{"formula": "AlCaAsO", "sg": "P63mc", "xc": "HSE06", "V/N [A^3/atom]": 18.7}
{"formula": "Sn3Co6V2Ti", "sg": "Immm", "case": "at p = 4 GPa", "xc": "r2SCAN", "net spin moment [μB/atom]": 0.67}
{"formula": "Ga2AlBSb4", "sg": "P3m1", "case": "+2% biaxial strain in the (0001) plane, other dimensions held", "xc": "MACE-MPA-0 (machine-learned potential)", "E(ε) − E(0) [meV per atom]": 8.477, "mean in-plane stress σ_∥ (positive = tensile) [GPa]": 2.413}
{"formula": "CsKAsF6", "sg": "P3m1", "xc": "HSE06", "remark": "without LO-TO splitting", "highest optical phonon frequency at Γ [cm-1]": 521}
{"formula": "ordered Rb0.5Na0.5ZnP", "sg": "P4mm", "xc": "HSE06", "V/N [A^3/atom]": 23.1}
{"formula": "AuCs3Cl2", "sg": "I4/mmm", "xc": "PBEsol", "E_form [eV per atom]": -1.39}
{"formula": "ordered Ba1.5Sr0.5GeSe4", "sg": "Pm", "xc": "PBEsol", "remark": "doubtful: the cell and its end members may not have kept one structure", "ΔH_mix relative to Ba2GeSe4 (P21/m) and Sr2GeSe4 (P21/m) [meV per atom]": -2.068}
{"formula": "NiFe2V", "sg": "P4/mmm", "case": "at p = 2.5 GPa", "xc": "PBEsol+DMFT", "largest long-lived d-shell local moment in the paramagnetic state [μ_B]": 0.876, "largest instantaneous d-shell magnetic moment [μ_B]": 1.985, "quasiparticle mass renormalization": 2.114}
{"formula": "LiInTe2", "sg": "P-3m1", "case": "+0.75% uniaxial strain along [11-20]", "xc": "PBEsol", "remark": "without LO-TO splitting", "highest optical phonon frequency at Γ [cm-1]": 250}
{"formula": "Ge3SSe2", "sg": "C2/c", "xc": "r2SCAN", "mass density [g/cm3]": 5.283, "mean distance to the closest neighbouring atom [angstrom]": 2.714, "lattice parameter along the a axis [angstrom]": 6.779, "cell parameter along the b axis [angstrom]": 11.80, "c [angstrom]": 6.798, "angle β between the conventional lattice vectors a and c [degrees]": 109.5}
{"formula": "NiAs-type magnesium selenide", "sg": "P63/mmc", "experiment": "MgSe (zinc blende, F-43m): band gap 4.05 eV (300 K)", "xc": "PBE0", "calculated band gap E_g [eV]": 4.08}
{"formula": "Ba4S3O", "sg": "C2/m", "xc": "PBEsol", "electron effective mass m* [m₀]": 0.55}